{"formula": "the reaction SiHF* → SiF* + H* on Ni/Si-terminated NiSi(010) (axes b < a < c)", "xc": "harmonic transition-state theory on r2SCAN+rVV10//rev-vdW-DF2", "remark": "the same calculation in rev-vdW-DF2 missed its lab check on barriers", "log10(k1/s⁻¹), forward step, T = 200 °C": 8.6, "log10(k1/s⁻¹), forward step, T = 300 °C": 9.5, "log10(k1/s⁻¹), forward step, T = 400 °C": 10.1, "base-10 logarithm of the per-site reverse rate constant in s⁻¹ at 300 °C and unit coverages": 6.9}
{"formula": "Co(PF3)4(ads) → Co(PF3)3(ads) + PF3(ads) on Co(0001)", "xc": "harmonic transition-state theory on rev-vdW-DF2", "remark": "this method missed its lab check on barriers", "log10(k1/s⁻¹), forward step, T = 200 °C": 7.6, "log10(k1/s⁻¹), forward step, T = 300 °C": 8.5, "log10(k1/s⁻¹), forward step, T = 400 °C": 9.2}
{"formula": "reaction Si2Cl6* → 2 SiCl3* on Ni-terminated δ-Ni2Si(100) (axes b < a < c) precovered with 22.9 Ni per nm²", "case": "A = 1.05 nm²", "xc": "harmonic transition-state theory on optB88-vdW//rev-vdW-DF2", "remark": "the same calculation in rev-vdW-DF2 missed its lab check on clean surfaces' barriers; the path may rise further; only an estimate, as no saddle converged; may be too fast, as any rise to the separated fragments isn't counted; further bonds break past the saddle", "log10(k1/s⁻¹), forward step, T = 200 °C": 10.1, "log10(k1/s⁻¹), forward step, T = 300 °C": 10.4, "log10(k1/s⁻¹), forward step, T = 400 °C": 10.7, "log10 of the reactive sticking coefficient at 300 °C": 0.0}
{"formula": "reaction NiCp(NO)* → Ni(NO)* + (Cp)* on Si-terminated NiSi2(111) precovered with 7.8 Cl per nm²", "case": "A = 1.15 nm²", "xc": "harmonic transition-state theory on r2SCAN+rVV10//rev-vdW-DF2", "remark": "the same calculation in rev-vdW-DF2 missed its lab check on clean surfaces' barriers; an adsorbed state may be short-lived; the surface itself rearranges; the layer rearranges into a higher form than its reference, and a lower one may exist; only an estimate, as no saddle converged; may be too fast, as any rise to the separated fragments isn't counted", "log10(k1/s⁻¹), forward step, T = 200 °C": -2.7, "log10(k1/s⁻¹), forward step, T = 300 °C": -0.6, "log10(k1/s⁻¹), forward step, T = 400 °C": 1.0}
{"formula": "reaction Mo(CH2CHCH2)Cp(CO)2* → Mo(cyclo[CCHCHCHCH])(CH2CHCH2)(CO)2* + H* on Mo(321) precovered with 1.8 CH2CHCH2 per nm²", "case": "A = 1.67 nm²", "xc": "harmonic transition-state theory on rev-vdW-DF2", "remark": "this method missed its lab check on clean surfaces' barriers; the layer rearranges into a higher form than its reference, and a lower one may exist; an adsorbate's ring lies on the surface, and has nearly left its metal; the search may have missed a lower arrangement of the layer; may be too fast, as any rise to the separated fragments isn't counted", "log10(k1/s⁻¹), forward step, T = 200 °C": 4.6, "log10(k1/s⁻¹), forward step, T = 300 °C": 6.1, "log10(k1/s⁻¹), forward step, T = 400 °C": 7.2}
{"formula": "decomposition of adsorbed IrF to Ir and F adatoms on Ir(111) precovered with 23.3 × 10¹⁴ B atoms/cm²", "case": "A = 1.03 nm²", "xc": "harmonic transition-state theory on RPBE//rev-vdW-DF2", "remark": "the surface itself rearranges; the search may have missed a lower arrangement of the layer", "log10(k1/s⁻¹), forward step, T = 200 °C": -1.0, "log10(k1/s⁻¹), forward step, T = 300 °C": 1.3, "log10(k1/s⁻¹), forward step, T = 400 °C": 2.9, "base-10 logarithm of the per-site reverse rate constant in s⁻¹ at 300 °C and unit coverages": -4.6}
{"formula": "reaction Ru(cod)(CO)3* → Ru(cod)(CO)2* + CO* on Ru(0001) precovered with 1.3 cod per nm²", "case": "1.59 nm² cell, cod: 1,5-cyclooctadiene", "xc": "harmonic transition-state theory on rev-vdW-DF2", "remark": "this method missed its lab check on clean surfaces' barriers; an adsorbed state may be short-lived; no saddle, as the path falls straight to the products; may be too fast, as any rise to the separated fragments isn't counted", "log10(k1/s⁻¹), forward step, T = 200 °C": 13.0, "log10(k1/s⁻¹), forward step, T = 300 °C": 13.1, "log10(k1/s⁻¹), forward step, T = 400 °C": 13.1}
{"formula": "reaction HfCp2* → Hf(cyclo[CCHCHCHCH])(Cp)* + H* on Si-terminated HfSi(210) (axes b < c < a)", "xc": "harmonic transition-state theory on RPBE//rev-vdW-DF2", "log10(k1/s⁻¹), forward step, T = 200 °C": 9.1, "log10(k1/s⁻¹), forward step, T = 300 °C": 9.7, "log10(k1/s⁻¹), forward step, T = 400 °C": 10.2, "base-10 logarithm of the per-site reverse rate constant in s⁻¹ at 300 °C and unit coverages": 7.0}
{"formula": "the reaction CH3CHNCH3* → CH3CNCH3* + H* on Al-terminated Ni2Al3(10-11)", "xc": "harmonic transition-state theory on rev-vdW-DF2", "remark": "this method missed its lab check on barriers", "log10(k1/s⁻¹), forward step, T = 200 °C": 8.6, "log10(k1/s⁻¹), forward step, T = 300 °C": 9.5, "log10(k1/s⁻¹), forward step, T = 400 °C": 10.1, "base-10 logarithm of the per-site reverse rate constant in s⁻¹ at 300 °C and unit coverages": 8.7, "log10 of the reactive sticking coefficient at 300 °C": 0.0}
{"formula": "Rh(CH2CHCH2)(CO)2(ads) → Rh(CO)2(ads) + CH2CHCH2(ads) on H-covered Rh(111), initial H coverage 9.9 atoms nm⁻²", "case": "A = 1.01 nm²", "xc": "harmonic transition-state theory on r2SCAN+rVV10//rev-vdW-DF2", "remark": "the same calculation in rev-vdW-DF2 missed its lab check on clean surfaces' barriers; the barrier may be too high, as the path starts above the reactants' lowest state; the slab's lower magnetic state isn't used; may be too fast, as any rise to the separated fragments isn't counted", "log10(k1/s⁻¹), forward step, T = 200 °C": -4.5, "log10(k1/s⁻¹), forward step, T = 300 °C": -1.5, "log10(k1/s⁻¹), forward step, T = 400 °C": 0.6, "decadic logarithm of the reactive sticking coefficient at 300 °C in the absence of blocking by the layer": 0.0}
{"formula": "transfer of one fluorine atom from IrF6* to the surface, leaving IrF5*, on IrAl(110) (Al/Ir-terminated, 6.8 preadsorbed CH3/nm²)", "case": "A = 1.02 nm²", "xc": "harmonic transition-state theory on optB88-vdW//rev-vdW-DF2", "remark": "the same calculation in rev-vdW-DF2 missed its lab check on clean surfaces' barriers; an adsorbed state may be short-lived; the saddle has no imaginary mode on a rigid slab; may be too fast, as any rise to the separated fragments isn't counted", "log10(k1/s⁻¹), forward step, T = 200 °C": 12.5, "log10(k1/s⁻¹), forward step, T = 300 °C": 12.6, "log10(k1/s⁻¹), forward step, T = 400 °C": 12.7}
{"formula": "the reaction Si2Cl6* → 2 SiCl3* on Mo/Si-terminated tetragonal MoSi2(110)", "xc": "harmonic transition-state theory on optB88-vdW//rev-vdW-DF2", "remark": "the same calculation in rev-vdW-DF2 missed its lab check on barriers; the barrier may be too low, as DFT didn't follow the whole path; it probably has a faster way to split", "log10(k1/s⁻¹), forward step, T = 200 °C": 10.2, "log10(k1/s⁻¹), forward step, T = 300 °C": 10.6, "log10(k1/s⁻¹), forward step, T = 400 °C": 10.9, "base-10 logarithm of the per-site reverse rate constant in s⁻¹ at 300 °C and unit coverages": 1.0, "log10 of the reactive sticking coefficient at 300 °C": 0.0}
{"formula": "the reaction NiCl2* + Al* → AlCl* + NiCl* on Al/Ni-terminated NiAl(110) precovered with 12.8 Al per nm²", "case": "0.94 nm² cell", "xc": "harmonic transition-state theory on optB88-vdW//rev-vdW-DF2", "remark": "the same calculation in rev-vdW-DF2 missed its lab check on clean surfaces' barriers; it may split as it lands; the surface itself rearranges; the barrier may be too low, as DFT didn't follow the whole path; a lower minimum lies just before the saddle; DFT didn't follow the whole path; may be too fast, as any rise to the separated fragments isn't counted", "log10 of the forward rate constant in site⁻¹ s⁻¹ at 200 °C and unit coverages": 13.0, "log10 of the forward rate constant in site⁻¹ s⁻¹ at 300 °C and unit coverages": 13.1, "log10 of the forward rate constant in site⁻¹ s⁻¹ at 400 °C and unit coverages": 13.1}
{"formula": "surface reaction Zr(C2H5)I3* → ZrI3* + C2H5* over Al-terminated D0_23-ZrAl3(110)", "xc": "harmonic transition-state theory on RPBE//rev-vdW-DF2", "log10(k1/s⁻¹), forward step, T = 200 °C": 9.2, "log10(k1/s⁻¹), forward step, T = 300 °C": 9.9, "log10(k1/s⁻¹), forward step, T = 400 °C": 10.5, "base-10 logarithm of the per-site reverse rate constant in s⁻¹ at 300 °C and unit coverages": 7.6}
{"formula": "reaction Al(CH3)3* → Al(CH3)2* + CH3* on Al-terminated θ-CuAl2(001) precovered with 1.1 iPr-amd per nm²", "case": "1.83 nm² cell, iPr-amd: N,N'-diisopropylacetamidinate", "xc": "harmonic transition-state theory on rev-vdW-DF2", "remark": "this method missed its lab check on clean surfaces' barriers", "log10(k1/s⁻¹), forward step, T = 200 °C": 8.6, "log10(k1/s⁻¹), forward step, T = 300 °C": 9.2, "log10(k1/s⁻¹), forward step, T = 400 °C": 9.6, "base-10 logarithm of the per-site reverse rate constant in s⁻¹ at 300 °C and unit coverages": 7.2, "decadic logarithm of the reactive sticking coefficient at 300 °C in the absence of blocking by the layer": -0.6}
{"formula": "elementary step Si3H8(ads) → SiH3SiHSiH3(ads) + H(ads) on CsCl-structured RuSi(110) terminated by both Ru and Si, at a trimethylenemethane precoverage of 2.1 nm⁻²", "case": "0.97 nm² cell, tmm: trimethylenemethane", "xc": "harmonic transition-state theory on rev-vdW-DF2", "remark": "this method missed its lab check on clean surfaces' barriers; an adsorbate has partly split; it may split as it lands; the barrier may be far too high, as the path may not begin at the reactant's lowest pose", "log10(k1/s⁻¹), forward step, T = 200 °C": 1.8, "log10(k1/s⁻¹), forward step, T = 300 °C": 4.1, "log10(k1/s⁻¹), forward step, T = 400 °C": 5.7}
{"formula": "reaction Al(C2H5)2(EtCp)* → Al(C2H5)(EtCp)* + C2H5* on Al-terminated RuAl(100)", "xc": "harmonic transition-state theory on r2SCAN+rVV10//rev-vdW-DF2", "remark": "the same calculation in rev-vdW-DF2 missed its lab check on barriers; an adsorbate's ring lies on the surface, and has nearly left its metal", "log10(k1/s⁻¹), forward step, T = 200 °C": 4.1, "log10(k1/s⁻¹), forward step, T = 300 °C": 5.8, "log10(k1/s⁻¹), forward step, T = 400 °C": 7.0}
{"formula": "dissociation of adsorbed SiHOCH(CH3)2 into adsorbed SiOCH(CH3)2 and H on Si/Ti-terminated C54 TiSi2(131) (a < b < c setting)", "xc": "harmonic transition-state theory on rev-vdW-DF2", "remark": "this method missed its lab check on barriers", "log10(k1/s⁻¹), forward step, T = 200 °C": 7.6, "log10(k1/s⁻¹), forward step, T = 300 °C": 8.6, "log10(k1/s⁻¹), forward step, T = 400 °C": 9.3, "base-10 logarithm of the per-site reverse rate constant in s⁻¹ at 300 °C and unit coverages": 8.4}
{"formula": "dissociation of adsorbed CH2C(CH2)NH into adsorbed CH2C(CH2)N and H on the Hf/N-terminated HfN(100) surface", "xc": "harmonic transition-state theory on r2SCAN+rVV10//rev-vdW-DF2", "remark": "the same calculation in rev-vdW-DF2 missed its lab check on barriers", "log10(k1/s⁻¹), forward step, T = 200 °C": -1.3, "log10(k1/s⁻¹), forward step, T = 300 °C": 1.2, "log10(k1/s⁻¹), forward step, T = 400 °C": 3.0, "base-10 logarithm of the per-site reverse rate constant in s⁻¹ at 300 °C and unit coverages": -0.6}
{"formula": "TaF5* → TaF4* + F* on H-precovered, Al-terminated Al3Ta(110) (17.2 H/nm²)", "case": "A = 1.4 nm²", "xc": "harmonic transition-state theory on optB88-vdW//rev-vdW-DF2", "remark": "the same calculation in rev-vdW-DF2 missed its lab check on clean surfaces' barriers; the surface itself rearranges; the search may have missed a lower arrangement of the layer; may include a further rebuilding of the surface; may be too fast, as any rise to the separated fragments isn't counted", "log10(k1/s⁻¹), forward step, T = 200 °C": 5.5, "log10(k1/s⁻¹), forward step, T = 300 °C": 6.6, "log10(k1/s⁻¹), forward step, T = 400 °C": 7.4}
{"formula": "the reaction Mo(C6H6)2* → Mo(cyclo[CCHCHCHCHCH])(C6H6)* + H* on Si-terminated Mo5Si3(110)", "xc": "harmonic transition-state theory on r2SCAN+rVV10//rev-vdW-DF2", "remark": "the same calculation in rev-vdW-DF2 missed its lab check on barriers", "log10(k1/s⁻¹), forward step, T = 200 °C": 5.7, "log10(k1/s⁻¹), forward step, T = 300 °C": 6.8, "log10(k1/s⁻¹), forward step, T = 400 °C": 7.7, "base-10 logarithm of the per-site reverse rate constant in s⁻¹ at 300 °C and unit coverages": -11.7, "log10 of the reactive sticking coefficient at 300 °C": -0.1}
{"formula": "SiH3N(CH3)2* → N(CH3)2* + SiH3* on Co-precovered, Si-terminated CoSi2(111) (5.4 Co/nm²)", "case": "A = 1.12 nm²", "xc": "harmonic transition-state theory on r2SCAN+rVV10//rev-vdW-DF2", "remark": "the same calculation in rev-vdW-DF2 missed its lab check on clean surfaces' barriers; may include the slab's own magnetism; an adsorbed state may be short-lived; it may split as it lands; may be too fast, as any rise to the separated fragments isn't counted", "log10(k1/s⁻¹), forward step, T = 200 °C": -1.8, "log10(k1/s⁻¹), forward step, T = 300 °C": 1.0, "log10(k1/s⁻¹), forward step, T = 400 °C": 2.9}
{"formula": "TiI4* + SiI3* → TiI3* + SiI4* on Si-terminated TiSi(210), indexed in the b < c < a setting", "xc": "harmonic transition-state theory on rev-vdW-DF2", "remark": "this method missed its lab check on barriers; an adsorbate has partly split; further bonds break past the saddle", "log10 of the forward rate constant in site⁻¹ s⁻¹ at 200 °C and unit coverages": 8.1, "log10 of the forward rate constant in site⁻¹ s⁻¹ at 300 °C and unit coverages": 8.9, "log10 of the forward rate constant in site⁻¹ s⁻¹ at 400 °C and unit coverages": 9.4, "base-10 logarithm of the per-site reverse rate constant in s⁻¹ at 300 °C and unit coverages": 9.3}
{"formula": "elementary step *SiH → *H + *Si on Pt(111)", "xc": "harmonic transition-state theory on r2SCAN+rVV10//rev-vdW-DF2", "remark": "the same calculation in rev-vdW-DF2 missed its lab check on barriers", "log10(k1/s⁻¹), forward step, T = 200 °C": 4.4, "log10(k1/s⁻¹), forward step, T = 300 °C": 6.0, "log10(k1/s⁻¹), forward step, T = 400 °C": 7.0, "base-10 logarithm of the per-site reverse rate constant in s⁻¹ at 300 °C and unit coverages": 5.5}